Simulation summary

We ran r2SCAN+rVV10 on the band of the Ge-H stretch of GeH bonded to three Si (one mode per cell) at the reacting site before the step H* + H* → H2(g) (at the two atoms of one dimer (Si-H and Ge-H)) on otherwise clean Si(001)-2×1 (2.4 nm² cell) and found that its band position (harmonic approximation) is 2075 cm-1, its 0→1 transition wavenumber (Morse oscillator estimate) is 1995 cm-1 and its ω_harm (D in place of H) is 1477 cm-1.

When the band of the bend of OH bonded to Si (the higher in wavenumber of 2 such; one mode per cell) at the reacting site after the step O-H* + SiH3(NiPr2) → O-SiH3* + HNiPr2 on hydroxylated (101) face of α-cristobalite SiO2 with 4.9 OH nm⁻² present as single silanols (computational cell 1.6 nm² in area) is calculated with r2SCAN+rVV10 (remark: such values missed their lab check in r2SCAN+rVV10; the product may have lower forms; less sure, as it couples to atoms that were held), the band position (harmonic approximation) is 891 cm-1 and the ω_harm (D in place of H) is 656 cm-1.